First-principles data

Formula, System, Theory, Remark, Shortest adsorbate-to-substrate O–Si bond distance [Å], O–H bond length in the adsorbate [Å]
OH adsorbed on Si-terminated Mo3Si(110) precovered with 17.7 Si per nm², 1.35 nm² cell, rev-vdW-DF2, the search may have missed a lower arrangement of the layer, 1.65, 0.98